Mo (Im3̄m), interstitial N paired with W substituting for Mo, supercell size: 108 sites by RPBE on rescaled r2SCAN geometries (remark: not checked against measurements) → binding energy Eb in the most energetically favorable arrangement identified (positive values indicate attraction) 0.013 eV